DFT results

| compound | symmetry | case | functional | remark | result | expt. |
|---|---|---|---|---|---|---|
| Co$_{6}$FePd | Cmmm, No. 65 | - | r2SCAN | - | bulk modulus 199 GPa | - |
| Zr$_{3}$MgO | Cmcm, No. 63 | - | PET-MAD-S 1.6 (machine-learned potential) | - | bulk modulus 106 GPa | - |
| ZnNi$_{9}$Sb$_{2}$ | I4/mmm, No. 139 | I4/mmm ordering, 67% unlike pairs | r2SCAN | - | density 9.639 g/cm³; mean distance to the nearest neighbour 2.546 Å; lattice constant a 5.148 Å; lattice constant c 21.77 Å | - |
| Ta6MoW4Fe | Imm2 | - | r2SCAN | - | volume 16.4 Å³/atom | - |
| Rh$_{2}$RuTi$_{3}$ | P4/mmm, No. 123 | - | LDA | - | energy of formation -0.74 eV/atom | - |
| InScTe$_{2}$ | R-3m, No. 166 | - | PBEsol | - | elastic constant C13 25.86 GPa; elastic constant C33 65.93 GPa; elastic constant C44 35.72 GPa; Poisson's ratio (Hill average) 0.232; longitudinal speed of sound in a polycrystal 3.450 km/s; transverse speed of sound in a polycrystal 2.037 km/s | - |
| IrCa$_{2}$O$_{4}$ | I4/mmm, No. 139 | - | PBEsol | - | reflectance at 589 nm 12.33 %; refractive index at 589 nm 2.054; extinction coefficient at 589 nm 0.210; refractive index at 193 nm 2.942; extinction coefficient at 193 nm 1.617 | - |
| CuBaSeO$_{6}$ | P312, No. 149 | - | PBEsol | - | volume 13.6 Å³/atom | - |
| NbMo2Pt2Ge6 | Cm | - | TASK | - | density of states within about 0.4 eV of the Fermi level 0.476 states/eV per atom | - |
| AgZrSi | I4/mmm, No. 139 | - | PBEsol | - | density of states within about 0.2 eV of the Fermi level 0.282 states/eV per atom | - |
| brookite (TiO$_{2}$) | - | +1.5% (001) biaxial strain | GFN1-xTB (tight binding) | doubtful | mean electron mass 2.91 m_e | unstrained TiO2 (anatase, I41/amd): electron mass = 1 m_e (smallest effective mass, slightly oxygen-deficient) |
| Ni$_{3}$Co$_{4}$Pt | P3m1, No. 156 | - | PBEsol | - | net moment 1.09 μB/atom | - |
| CdLuCsS$_{3}$ | Cmcm, No. 63 | - | PBEsol | doubtful | mean electron mass 0.55 m_e | - |
| Al$_{3}$In$_{5}$Ba$_{2}$ | P-4m2, No. 115 | +0.75% (001) biaxial strain | PBEsol | - | energy relative to the unstrained cell 0.750 meV/atom; mean in-plane stress, positive in tension 0.591 GPa | - |
| NiSr$_{2}$O$_{3}$Cl | P4/nmm, No. 129 | - | PET-OMat-S (machine-learned potential) | - | volume 16.0 Å³/atom | - |
| SnAg$_{3}$Pt$_{12}$ | P4/mmm, No. 123 | same cell size and shape as Ni$_{12}$Ag$_{3}$Sn | r2SCAN | - | density of states within about 0.4 eV of the Fermi level 0.537 states/eV per atom | - |